Simulation summary

formula  symmetry  theory  remark  formation energy [eV per atom]
CoCsF₃  P6₃/mmc, No. 194  r2SCAN+rVV10  doubtful: the run may have ended in a false, metastable or unconverged electronic or spin state  -2.57
AlNi₂  Pnma, No. 62  r²SCAN  -  -0.50
InGa2BNP3  P1  TPSS  doubtful: it includes the strain energy of another functional's geometry  -0.16
NiCuPd₈Fe  Cm, No. 8  HSE06  doubtful: it includes the strain energy of another functional's geometry  -0.26
NbZrHf₂N₃  R3m, No. 160  BEEF-vdW  doubtful: it includes the strain energy of another functional's geometry  -1.23
ZrSnPtS6  Cm  r2SCAN+rVV10  -  -0.95
Al₆Ni₃Ti  Amm2, No. 38  GGA-PBEsol  -  -0.42
GaMg₃  Cmcm, No. 63  PET-OMat-S (machine-learned potential)  -  -0.10
YSiO  R-3m  GGA-PBEsol  -  -2.25
Sn₂AuRu₃Er₂  P4̄m2, No. 115  PET-OMat-S (machine-learned potential)  -  -0.41
Hf3TiGa2Si4  Cm  BEEF-vdW  -  -0.52
FeLiSi₂O₆ pyroxene  C2/c, No. 15  r²SCAN  not the ground state  -2.59